Computed values

Task: estimate the DFT-PBE result for a silicon atom occupying a gallium lattice site (Si<sub>Ga</sub>) (site 4 of 7) in Ga<sub>7</sub>As<sub>3</sub>PSb<sub>3</sub> (P1, #1) (1/14 substitution).
Answer: calculated ε(lowest unoccupied) − ε(highest occupied) 0.000 eV

Task: estimate the DFT-PBEsol result for HfZr<sub>3</sub>O<sub>8</sub> (Pmm2, #25).
Answer: lattice parameter along the a axis 3.578 Å, lattice parameter b 7.155 Å and length of lattice vector c 5.165 Å

Task: estimate the PET-MAD-S 1.6 (machine-learned potential) result for a neutral carbon vacancy (V<sub>C</sub>) (site 2 of 3) in Hf<sub>2</sub>Ti<sub>4</sub>C<sub>3</sub>N<sub>3</sub> (C2, #5) (pure-element reservoirs, 36-atom supercell).
Answer: formation energy 1.54 eV

Q: What does PBE+D3(BJ) give for a freestanding sheet of SnZnSe<sub>2</sub> (R3m, #160) (3L) (remark: doubtful: the gap is so narrow that the bands may be crossed or inverted)?
A: The calculated direct band gap is 0.433 eV.

Task: estimate the DFT-HSE06 result for a mercury atom occupying an indium lattice site (Hg<sub>In</sub>) in a sheet of InGa<sub>3</sub>Se<sub>4</sub> (1/4 substitution) (remark: doubtful).
Answer: CBM depth below vacuum 5.41 eV

Task: estimate the WC result for a neutral silicon vacancy (V<sub>Si</sub>) (site 1 of 4) in Pt<sub>3</sub>PdSi<sub>4</sub> (Pm, #6) (periodic cell with 32 atoms).
Answer: mean density of states in a window of roughly ±0.4 eV centred on E<sub>F</sub> 0.237 states/eV per atom

Task: estimate the PET-OMat-S (machine-learned potential) result for NiAg<sub>3</sub> (Pm-3m, #221).
Answer: heat of formation 0.17 eV/atom

Task: estimate the PBE+D3(BJ) result for Ga4TeS3 (P3m1).
Answer: lattice parameter along the a axis 3.724 Å, length of lattice vector c 15.67 Å, theoretical density 4.434 g cm⁻³, ⟨d<sub>NN</sub>⟩ 2.414 Å and mean separation ⟨d⟩ between sulfur and its 3 closest neighbors 2.382 Å

Q: What does DFT (LDA) give for a zinc atom occupying an aluminum lattice site (Zn<sub>Al</sub>) in wurtzite AlAs (Zn doping level: 12.5%)?
A: The lattice parameter along the a axis is 3.973 Å, the length of lattice vector c is 6.556 Å, the average of the 4 shortest interatomic distances from the doping site is 2.413 Å and the atomic volume change ΔΩ/Ω<sub>0</sub> is -0.652 %.

Task: estimate the DFT-PBEsol result for YScAlN<sub>3</sub> (P3m1, #156).
Answer: calculated direct band gap 1.393 eV

Q: What does DFT-HSE06 give for an antimony atom occupying a selenium lattice site (Sb<sub>Se</sub>) in β-GaSe (P6<sub>3</sub>/mmc, #194) (1/16 substitution) (remark: doubtful)?
A: The net spin magnetic moment per cell is 0.500 Bohr magnetons and the largest atomic spin magnetic moment is 0.143 Bohr magnetons.

Task: estimate the DFT-PBE result for SbIn<sub>2</sub>Bi<sub>3</sub> (P-6m2, #187).
Answer: lattice parameter along the a axis 4.330 Å and length of lattice vector c 11.96 Å

Task: estimate the DFT-PBE result for the (0001) face of KMo<sub>3</sub>S<sub>3</sub> (P6<sub>3</sub>/m, #176) (thickness t = 8.8 Å).
Answer: ionization energy 4.34 eV

Task: estimate the DFT-PBE result for the (1 0 0) face of RuNiSi<sub>4</sub> (C2/m, #12) (thickness t = 12.5 Å).
Answer: work function 4.96 eV

Q: What does DFT-PBEsol give for neutral antisite phosphorus on the indium sublattice (P<sub>In</sub>) in In<sub>4</sub>P<sub>3</sub>N (P-43m, #215) (periodic cell with 32 atoms)?
A: The mean density of states in a window of roughly ±0.4 eV centred on E<sub>F</sub> is 0.067 states/eV per atom.

Task: estimate the DFT-PBE result for Ni substituting for Be (4-fold site) in CaBe2Ge2 (Cmme) (1 in 12).
Answer: ΔE<sub>sub</sub> -0.47 eV

Task: estimate the DFT-PBE result for the (10-11) face of GeSb<sub>2</sub>Se<sub>2</sub>Te<sub>2</sub> (R-3m, #166) (thickness t = 11.0 Å).
Answer: ionization energy 4.38 eV

Q: What does DFT-PBE give for the (0 0 1) face of fcc Ru (thickness t = 20.7 Å)?
A: The calculated bandgap is 0.00 eV.
Experimentally, bulk Ru (phase not stated) has a band gap of 0 eV (a metal, no gap).

Q: What does r²SCAN+D3(BJ) give for a neutral oxygen interstitial (O<sub>i</sub>) in CuAu-type NaBi (periodic cell with 32 atoms)?
A: The mean density of states in a window of roughly ±0.4 eV centred on E<sub>F</sub> is 0.344 states/eV per atom.

Task: estimate the DFT-PBEsol result for the (11-20) face of InGa<sub>2</sub>As<sub>2</sub>Sb (P3m1, #156) (thickness t = 8.4 Å).
Answer: ionization energy 4.80 eV

Q: What does DFT-PBE give for the (110) surface of CoAu (P4/mmm) (3.9 Å film)?
A: The γ<sub>surf</sub> is 1.20 J/m².

Q: What does DFT-r2SCAN give for the (11-20) face of AlB2-type TiB<sub>2</sub> (thickness t = 10.6 Å)?
A: The γ<sub>surf</sub> is 4.22 J/m².

Q: What does DFT-r2SCAN give for PbBiSbO<sub>3</sub>S<sub>3</sub> (P1, #1) (remark: doubtful)?
A: The conduction-band effective mass is 0.68 m0.

Q: What does DFT-PBE give for Rb<sub>2</sub>Zr<sub>3</sub>OF<sub>12</sub> (R-3m, #166)?
A: The calculated largest energy gap near the Fermi level is 5.722 eV and the calculated ε(lowest unoccupied) − ε(highest occupied) is 5.722 eV.

Q: What does HSEsol give for KLiIBr (Cm, #8)?
A: The calculated bandgap is 4.61 eV.

Task: estimate the DFT-PBE result for the (0 0 1) face of argutite (GeO<sub>2</sub>) (thickness t = 10.2 Å).
Answer: CBM depth below vacuum 6.47 eV

Q: What does PET-OMAD-S (machine-learned potential) give for Mg<sub>3</sub>ZnSe<sub>2</sub>S<sub>2</sub> (Cmmm, #65)?
A: The atomic volume is 18.5 Å^3/atom.

Task: estimate the DFT-PBEsol result for the (010) surface of Ba2GeSi (Amm2) (5.0 Å film).
Answer: mean density of states in a window of roughly ±0.2 eV centred on E<sub>F</sub> 1.177 states/eV per atom

Task: estimate the DFT-HSE06 result for the (1 1 0) face of LT-TiPtGe (thickness t = 6.3 Å).
Answer: calculated bandgap 0.00 eV

Q: What does SevenNet-l3i5+D3(BJ) (machine-learned potential) give for the (100) surface of CsNa2BO3 (Pmmn) (11.7 Å film)?
A: The γ<sub>surf</sub> is 0.83 J/m².

Task: estimate the DFT-r2SCAN result for a copper atom occupying a zinc lattice site (Cu<sub>Zn</sub>) in C15 HfZn<sub>2</sub> (Cu doping level: 25%).
Answer: mean density of states in a window of roughly ±0.4 eV centred on E<sub>F</sub> 0.938 states/eV per atom

Task: estimate the DFT-PBE result for the (010) surface of Sc2In2AlN5 (Imm2) (6.9 Å film).
Answer: ionization energy 4.15 eV